At the PBE0@PBE level, a neutral oxygen vacancy defect (site 4 of 4) in Na6SnWO8 (P2, monoclinic) (32-atom supercell) shows a theoretical widest band gap in the vicinity of the Fermi level of 3.631 eV and a theoretical E_gap (HOMO-LUMO) of 3.631 eV.
At the GGA-PBE level, gallium on the germanium site (6-fold site) in Ge3Si3N8 (Imm2, orthorhombic) (1 out of 6) shows a theoretical widest band gap in the vicinity of the Fermi level of 2.091 eV and a theoretical E_gap (HOMO-LUMO) of 0.000 eV.
At the LDA level, arsenic on the tellurium site (site 1 of 3) in Mo2SeTe3 (P3m1, trigonal) (1 out of 12) shows a theoretical widest band gap in the vicinity of the Fermi level of 0.370 eV and a theoretical E_gap (HOMO-LUMO) of 0.000 eV.
At the WC level, phosphorus on the nitrogen site in a sheet of ZrNBr (zirconium nitride bromide) (1 out of 8) shows a theoretical widest band gap in the vicinity of the Fermi level of 1.166 eV and a theoretical E_gap (HOMO-LUMO) of 1.166 eV.
According to HSE06@PBE, Ga4TeSe3 (P3m1, trigonal) has a theoretical widest band gap in the vicinity of the Fermi level of 1.066 eV and a theoretical E_gap (HOMO-LUMO) of 1.066 eV.
At the HSE level, a neutral oxygen vacancy defect (site 4 of 4) in HfZr2TiO8 (Cmm2, orthorhombic) (24-atom supercell) shows a theoretical widest band gap in the vicinity of the Fermi level of 2.725 eV and a theoretical E_gap (HOMO-LUMO) of 1.298 eV.
When HgS (red HgS, P3121) is measured, the band gap is 2.1 eV. According to PBE0, HgS (mercuric sulfide) (P6_3mc, hexagonal) has a theoretical widest band gap in the vicinity of the Fermi level of 1.131 eV and a theoretical E_gap (HOMO-LUMO) of 1.131 eV.
According to HSE06@PBE, SnSiO4 (Cmmm, orthorhombic) (biaxial ε_∥ = +1% on (001) ≡ {001}_tet) has a theoretical widest band gap in the vicinity of the Fermi level of 3.923 eV and a theoretical E_gap (HOMO-LUMO) of 3.923 eV.